Calculated properties

Task: estimate the PBEsol+DMFT result for RuPt (P4/mmm).
Answer: largest long-lived d-shell local moment in the paramagnetic state 0.232 μB, instantaneous d-shell moment (maximum over sites) 1.608 μB and effective mass enhancement 1.193

Q: What does PBEsol+DMFT give for AgCoP (F-43m) (on the lattice of RhCoP)?
A: The largest long-lived d-shell local moment in the paramagnetic state is 0.285 μB, the instantaneous d-shell moment (maximum over sites) is 1.398 μB and the effective mass enhancement is 1.405.

Task: estimate the PBEsol+DMFT result for TiAl3N4 (Pm-3m).
Answer: largest long-lived d-shell local moment in the paramagnetic state 0.182 μB, instantaneous d-shell moment (maximum over sites) 1.447 μB and effective mass enhancement 1.338

Q: What does PBEsol+DMFT give for C40 MoSi2?
A: The largest long-lived d-shell local moment in the paramagnetic state is 0.000 μB and the instantaneous d-shell moment (maximum over sites) is 1.677 μB.

Task: estimate the PBEsol+DMFT result for CsCuF5 (Immm).
Answer: largest long-lived d-shell local moment in the paramagnetic state 0.161 μB, instantaneous d-shell moment (maximum over sites) 1.122 μB and effective mass enhancement 1.603

Q: What does PBEsol+DMFT give for Hf3NbCN2 (I4mm)?
A: The largest long-lived d-shell local moment in the paramagnetic state is 0.106 μB, the instantaneous d-shell moment (maximum over sites) is 1.642 μB and the effective mass enhancement is 1.038.

Q: What does PBEsol+DMFT give for Mo4SiCN2 (Pmm2)?
A: The largest long-lived d-shell local moment in the paramagnetic state is 0.086 μB, the instantaneous d-shell moment (maximum over sites) is 1.708 μB and the effective mass enhancement is 1.103.

Q: What does PBEsol+DMFT give for LaAuCo2 (R3m)?
A: The largest long-lived d-shell local moment in the paramagnetic state is 0.921 μB, the instantaneous d-shell moment (maximum over sites) is 1.643 μB and the effective mass enhancement is 2.537.

Task: estimate the PBEsol+DMFT result for MoPtAl2 (P4/mmm) (keeping the MoCuAl2 lattice).
Answer: largest long-lived d-shell local moment in the paramagnetic state 0.422 μB, instantaneous d-shell moment (maximum over sites) 1.757 μB and effective mass enhancement 1.346

Task: estimate the PBEsol+DMFT result for Mn2B (I4/mcm) (-1% biaxial strain in the (100) plane).
Answer: largest long-lived d-shell local moment in the paramagnetic state 0.319 μB, instantaneous d-shell moment (maximum over sites) 1.962 μB and effective mass enhancement 1.433

Q: What does PBEsol+DMFT give for NiAu2Sn2 (P-6m2)?
A: The largest long-lived d-shell local moment in the paramagnetic state is 0.041 μB, the instantaneous d-shell moment (maximum over sites) is 0.925 μB and the effective mass enhancement is 1.118.

Q: What does PBEsol+DMFT give for PdF3 (R-3c)?
A: The largest long-lived d-shell local moment in the paramagnetic state is 0.581 μB, the instantaneous d-shell moment (maximum over sites) is 1.235 μB and the effective mass enhancement is 2.282.

Task: estimate the PBEsol+DMFT result for CrNiIrPt (Pmmm).
Answer: largest long-lived d-shell local moment in the paramagnetic state 2.302 μB and instantaneous d-shell moment (maximum over sites) 2.937 μB

Task: estimate the PBEsol+DMFT result for SrMnGe (P4/nmm).
Answer: largest long-lived d-shell local moment in the paramagnetic state 2.566 μB and instantaneous d-shell moment (maximum over sites) 3.000 μB

Q: What does PBEsol+DMFT give for Fe3PdB2 (Fmm2)?
A: The largest long-lived d-shell local moment in the paramagnetic state is 1.729 μB, the instantaneous d-shell moment (maximum over sites) is 2.304 μB and the effective mass enhancement is 3.373.

Q: What does PBEsol+DMFT give for Sr2CrNbO6 (C2/m) (at 4 GPa) (remark: not the ground state)?
A: The largest long-lived d-shell local moment in the paramagnetic state is 2.868 μB and the instantaneous d-shell moment (maximum over sites) is 3.030 μB.